Simulation summary

When Ag3Ir2 [R-3m, rhombohedral] is calculated with HSE12s, the c33 is 265.1 GPa, the c44 is 36.88 GPa, the Hill-averaged Poisson ratio is 0.342, the polycrystalline longitudinal sound velocity is 4.237 km s⁻¹, the polycrystalline shear wave velocity is 2.077 km s⁻¹ and the Debye temperature derived from elastic moduli is 277.5 K.
When Pd5Ni [P4/mmm] is calculated with HSE06 (remark: doubtful; without LO-TO splitting), the highest optical phonon frequency at Γ is 232 cm⁻¹.
We ran r2SCAN+SOC on BiSn6Au3Sb2 [C2/m, monoclinic] (remark: doubtful: it includes the strain energy of another functional's geometry) and found that its mixing energy relative to AuSn2Sb and AuSn2Bi in the R-3m structure is 3.184 meV atom⁻¹.
When Mg3ZnHg2O6 [Pm] is calculated with r2SCAN, the highest phonon frequency at q = 0 for the cell used in the calculation is 699.3 cm⁻¹ and the mixing energy relative to Zn2HgO3 and Mg2HgO3 in the R-3m structure is -1.057 meV atom⁻¹.
When FeTi4 [I4/m, tetragonal] is calculated with r2SCAN+rVV10, the average volume per atom is 15 Å^3/atom.
When IrSbP [P2_1/c, monoclinic] is calculated with r2SCAN, the average distance between Sb and its 4 nearest neighbours is 2.645 Å.
We ran HISS on Lu3Ni2Au [P4/mmm] and found that its bulk modulus B is 98 GPa.
We ran r2SCAN on CsLiSnBr4Cl2 [C2] (remark: doubtful) and found that its directional harmonic mean hole mass ⟨1/mh*⟩⁻¹ is 3.768 m_e.
When Mg2Sr3BaSb4 [Cm, monoclinic] is calculated with PBEsol, the polycrystalline shear wave velocity is 2.039 km s⁻¹ and the Debye temperature derived from elastic moduli is 207.8 K.
We ran PBEsol on Co4YMg [F-43m, cubic] and found that its average volume per atom is 14 Å^3/atom.
We ran MACE-MPA-0 (machine-learned potential) on Zr5Hg [P4/mmm] (on the lattice of Zr5Zn) (remark: without LO-TO splitting) and found that its highest optical phonon frequency at Γ is 179 cm⁻¹.
When InFe2Y3 [P4/mmm, tetragonal] is calculated with TASK, the magnetization M is 0.6 μ_B/atom.
We ran HSE06 on BaAgSn [P4/nmm] and found that its bulk modulus B is 34 GPa.
We ran PBEsol on In2HfY2 [Immm, orthorhombic] and found that its room-temperature resistivity is 60 micro-ohm cm.
When strontium hexafluorosilicate [R-3, rhombohedral] (lattice fixed to that of CaSiF6) is calculated with r2SCAN, the average nearest-neighbor distance is 1.786 Å and the ⟨dNN⟩ (Sr site, 6-fold coordination) is 2.446 Å.
We ran HSE06 on Cd5SSeTe3 [R3m, rhombohedral] (-0.8% [0001] uniaxial strain) and found that its lowest zone-center optical phonon frequency (negative if imaginary) is 22.39 cm⁻¹.
When NiPtCoMn [Pmmm, orthorhombic] (+0.75% biaxial strain parallel to (001)) is calculated with MACE-MPA-0 (machine-learned potential), the E(ε) − E(0) is 1.193 meV atom⁻¹ and the average of the two in-plane principal stresses (tension taken as positive) is 1.952 GPa.
We ran PBEsol on Sc4Ba3O9 [R-3, rhombohedral] (remark: without LO-TO splitting) and found that its highest optical phonon frequency at Γ is 717 cm⁻¹.
We ran PBEsol on corundum-type iridium(III) oxide and found that its Debye temperature derived from elastic moduli is 401.6 K.
We ran r2SCAN on NiPt5 [Amm2, orthorhombic] (remark: doubtful) and found that its average volume per atom is 15 Å^3/atom.
When Fe2LaGe2 [I4/mmm, tetragonal] (+0.8% [100] uniaxial strain) is calculated with PBEsol, the average volume per atom is 17 Å^3/atom.
We ran PBEsol+DMFT on Rh2HfSc [Fm-3m, cubic] and found that its calculated E_gap is 0.0 eV.
We ran PBEsol on TiIr2In [I4/mmm] and found that its bulk modulus B is 233 GPa.
When GaAlIn4P2As4 [Cm, monoclinic] (-0.75% biaxial strain parallel to (001)) is calculated with r2SCAN, the E(ε) − E(0) is 1.309 meV atom⁻¹ and the average of the two in-plane principal stresses (tension taken as positive) is -1.103 GPa.